Calculated properties

When the (010) surface of Sr2FeTaO6 (P21/c) (5.6 Å film) is calculated with PBEsol (remark: not the ground state), the E_vac − E_CBM is 3.0 eV. When a sheet of W2Mo3S4Se6 (Cm) (2 layers) is calculated with r2SCAN+D3(BJ)-ATM (remark: doubtful), the E_vac − E_CBM is 4.0 eV. We ran HSE06 on cubic V4AlSe8(0 0 1) surface (F-43m) (10.1 Å film) and found that its E_vac − E_CBM is 4.9 eV. We ran v2-sregTM on tetragonal SrRuSb2(1 0 0) surface (P4/nmm) (4.4 Å film) and found that its E_vac − E_CBM is 4.0 eV. We ran PBEsol on the (100) surface of CaHfV2O8 (I-4m2) (3.5 Å film) and found that its E_vac − E_CBM is 4.5 eV. We ran WC on trigonal Hg3S2Se(11-20) surface (P3m1) (6.3 Å film) and found that its E_vac − E_CBM is 4.1 eV. When the (10-11) surface of ilmenite-type ZnSnO3 (R-3) (4.4 Å film) is calculated with PBEsol, the E_vac − E_CBM is 5.2 eV. We ran r2SCAN+SOC on a two-dimensional (2D) nanosheet of HfSe3 and found that its E_vac − E_CBM is 4.8 eV. When monoclinic CaWO4(0 1 0) surface (P2/c) (17.3 Å film) is calculated with HSE06, the E_vac − E_CBM is 2.8 eV. When monoclinic ordered AgGaS0.5Se1.5(1 0 0) surface (C2) (16.3 Å film) is calculated with rev-vdW-DF2, the E_vac − E_CBM is 5.0 eV. We ran r2SCAN on the (010) surface of LiC2HO2 (P-1) (9.4 Å film) and found that its E_vac − E_CBM is 3.2 eV. When monoclinic SrSbS2I(0 1 0) surface (P21/m) (10.5 Å film) is calculated with HISS, the E_vac − E_CBM is 3.1 eV. When orthorhombic La2WN4(0 0 1) surface (Fddd) (9.8 Å film) is calculated with PBEsol, the E_vac − E_CBM is 3.8 eV. We ran HISS on tetragonal Fr2TaOCl5(1 0 0) surface (I4mm) (7.1 Å film) and found that its E_vac − E_CBM is 3.2 eV. When the (010) surface of Mg5SSe4 (Immm) (8.1 Å film) is calculated with sX-LDA, the E_vac − E_CBM is 3.7 eV. We ran r2SCAN on tetragonal VNbO4(0 0 1) surface (I41/a) (12.6 Å film) and found that its E_vac − E_CBM is 4.7 eV. When trigonal LiGeBiTe3(11-20) surface (P3m1) (8.5 Å film) is calculated with vdW-DF3-opt2, the E_vac − E_CBM is 4.0 eV. When the (11-20) surface of MgHgBeS3 (P3m1) (7.7 Å film) is calculated with WC, the E_vac − E_CBM is 3.9 eV. We ran TASK on monoclinic Pb3SSe2(0 1 0) surface (P21/m) (4.3 Å film) and found that its E_vac − E_CBM is 2.2 eV. We ran MS0 on a two-dimensional (2D) nanosheet of triclinic ordered ReS0.5Se1.5 (P-1) (1 layer) and found that its E_vac − E_CBM is 4.0 eV. We ran MS0 on monoclinic NaSnF2Br(0 0 1) surface (P21/m) (7.7 Å film) and found that its E_vac − E_CBM is 1.9 eV. When the (100) surface of LuCoH3 (Cmcm) (7.1 Å film) is calculated with BEEF-vdW, the E_vac − E_CBM is 3.3 eV. When trigonal Mg2NiO3(11-20) surface (P-3m1) (8.9 Å film) is calculated with HSE06, the E_vac − E_CBM is 2.4 eV. We ran HSE06 on the (11-20) surface of MgHfAs2 (R-3m) (7.6 Å film) and found that its E_vac − E_CBM is 4.0 eV.